Y2TiS5 [Pnma]
functional: r²SCAN+SOC
valence-band spin splitting: 0.00 meV
spin-splitting coefficient αVB: 0.00 eV Å
conduction band spin-splitting energy: 0.00 meV
spin-splitting coefficient αCB: 0.00 eV Å

C15H18N2O [P1]
functional: r²SCAN+SOC
valence-band spin splitting: 0.00 meV
conduction band spin-splitting energy: 0.00 meV